Calculated properties

Crystal  Space group  System  Method  Remark  Result
monoclinic ZrO2  P21/c  Os on Zr's site, charge +1, spin 3/2, about C1 symmetry, nucleus: Os with 6 O at 1.90 to 2.04 Å, part of the defect and with the most spin  r²SCAN on HSE06 geometries  -  Voronoi atomic spin population ρ 2.023 electrons
monoclinic hafnium(IV) oxide  -  V_O-Sc_Hf associate, charge +2, spin 1/2, on the O site with 3 Hf at a mean 2.08 Å, about C1 symmetry, nucleus: Sc with 6 O at 2.04 to 2.17 Å, part of the defect, 2.17 Å from the atom with the most spin  DD-PBE0 on HSE06 geometries  -  Voronoi atomic spin population ρ -0.009 electrons
4H-carborundum  No. 186  complex formed by vanadium at the Si position and B at the C position, 4H polytype, charge -1, spin 1/2, on the quasi-cubic site of C and the quasi-cubic site of Si, about Cs symmetry, nucleus: V with 3 C at 1.97 to 1.98 Å and 1 B at 2.00 Å, part of the defect and with the most spin  r²SCAN on HSE06 geometries  a mean over unlike nuclei or directions; sensitive to the k-mesh  Voronoi atomic spin population ρ 0.952 electrons
hexagonal lanthanum sesquioxide  -  Sr_La-F_O associate, charge +1, spin 1/2, on the O site with 6 La at a mean 2.73 Å, about C1 symmetry, nucleus: La with 7 O at 2.29 to 2.82 Å, 2.82 Å from the atom with the most spin  PBEsol on HSE06 geometries  a lower, rearranged state exists  Voronoi atomic spin population ρ 0.001 electrons
sinoite (disilicon dinitride oxide)  -  P_Si-Al_Si associate, charge -1, spin 1/2, about C1 symmetry, nucleus: Si with 1 O at 1.62 Å and 3 N at 1.71 to 1.73 Å, 2.98 Å from the atom with the most spin  DD-PBE0 on HSE06 geometries  this charge is never the stable one  Voronoi atomic spin population ρ 0.007 electrons
beta-Si3N4  P63/m  Al on Si's site next to Si on N's site, charge +1, spin 1/2, on the N site with 3 Si at a mean 1.73 Å, about C1 symmetry, nucleus: Si with 4 N at 1.71 to 1.76 Å, 4.13 Å from the atom with the most spin  r²SCAN on HSE06 geometries  this charge is never the stable one  Voronoi atomic spin population ρ 0.008 electrons
ordered Hf0.5Zr0.5O2  No. 7  H_i-W_Hf associate, polar orthorhombic phase, Hf and Zr in alternate (001) planes, charge -2, spin 1/2, about C1 symmetry, nucleus: Zr with 7 O at 2.05 to 2.22 Å, 3.44 Å from the atom with the most spin  DD-PBE0 on HSE06 geometries  -  Voronoi atomic spin population ρ 0.004 electrons
diamond (carbon)  -  Au_C center, charge +2, spin 1/2, about C3v symmetry, nucleus: C with 4 C at 1.52 to 1.54 Å, 3.64 Å from the atom with the most spin, mean of 3 alike  r²SCAN on HSE06 geometries  -  Voronoi atomic spin population ρ 0.011 electrons
wurtzite aluminium nitride  No. 186  Sc_Al-B_Al associate, charge -1, spin 1/2, about C1 symmetry, nucleus: Al with 4 N at 1.88 to 1.90 Å, 5.31 Å from the atom with the most spin  PBEsol on HSE06 geometries  -  Voronoi atomic spin population ρ 0.015 electrons
cubic gallium monoarsenide  -  V_Ga-B_Ga associate, charge -2, spin 1/2, about Cs symmetry, nucleus: Ga with 4 As at 2.45 to 2.49 Å, 6.1 Å from the atom with the most spin, mean of 2 alike  PBEsol on HSE06 geometries  -  Voronoi atomic spin population ρ 0.018 electrons
alpha-aluminum(III) oxide  No. 167  Y_Al-Cl_O associate, charge +2, spin 1/2, about C1 symmetry, nucleus: Y with 9 O at 2.07 to 3.01 Å and 1 Cl at 2.55 Å, part of the defect, 4.1 Å from the atom with the most spin  HSE  -  Voronoi atomic spin population ρ 0.009 electrons; net s-electron spin within the atom's projector augmented-wave sphere 0.001 electrons; integrated p spin density inside the atomic PAW sphere 0.013 electrons; d-orbital spin population in the atom's PAW sphere 0.011 electrons; f-electron spin density integrated over the atomic PAW sphere 0.003 electrons
diamond cubic elemental silicon  -  S_Si center, charge +1, spin 1/2, about Td symmetry, nucleus: Si with 4 Si at 2.35 to 2.36 Å, 3.86 Å from the atom with the most spin, mean of 12 alike  r²SCAN on HSE06 geometries  -  Voronoi atomic spin population ρ 0.006 electrons
zircon-type hafnium(IV) silicate  -  Ni_Hf center, charge -1, spin 3/2, about Cs symmetry, nucleus: Hf with 8 O at 2.10 to 2.29 Å, 3.5 Å from the atom with the most spin, mean of 2 alike  PBEsol on HSE06 geometries  -  Voronoi atomic spin population ρ 0.003 electrons
α-germanium  -  F_i-V_Ge associate, at the measured lattice, charge 0, spin 1/2, about Cs symmetry, nucleus: Ge with 4 Ge at 2.43 to 2.45 Å, 2.43 Å from the atom with the most spin  PBEsol on HSE06 geometries  sensitive to the k-mesh  Voronoi atomic spin population ρ 0.050 electrons
zinc-blende SiGe  F-43m  Cd on Si's site, an ordered alloy, charge -1, spin 1/2, about Cs symmetry, nucleus: Ge with 4 Si at 2.39 to 2.40 Å, 3.79 Å from the atom with the most spin  r²SCAN on HSE06 geometries  sensitive to the k-mesh  Voronoi atomic spin population ρ 0.029 electrons
zinc-blende InP  F-43m  In on P's site, charge 0, spin 1, about C3v symmetry, nucleus: P with 4 In at 2.56 to 2.57 Å, 4.19 Å from the atom with the most spin, mean of 6 alike  r²SCAN on HSE06 geometries  -  Voronoi atomic spin population ρ 0.073 electrons
cubic gallium monophosphide  -  Nb_Ga center, charge +1, spin 1/2, about D2d symmetry, nucleus: P with 4 Ga at 2.35 to 2.36 Å, 4.55 Å from the atom with the most spin, mean of 4 alike  PBEsol on HSE06 geometries  -  Voronoi atomic spin population ρ 0.003 electrons
cassiterite (tin(IV) oxide)  -  Tc_Sn center, charge +2, spin 1/2, about D2h symmetry, nucleus: Sn with 6 O at 2.04 to 2.17 Å, 3.76 Å from the atom with the most spin, mean of 4 alike  r²SCAN on HSE06 geometries  -  Voronoi atomic spin population ρ 0.003 electrons
α-quartz SiO2  P3221  Ag on Si's site, charge +1, spin 1, about C1 symmetry, nucleus: Ag with 4 O at 1.89 to 2.23 Å, part of the defect, 2.23 Å from the atom with the most spin  r²SCAN on HSE06 geometries  a lower, rearranged state exists; may be spin-contaminated  Voronoi atomic spin population ρ 0.062 electrons